DFT results

We ran DFT-r2SCAN on FePdSe4 [P21/c] and found that its V/N is 18 Å3/atom.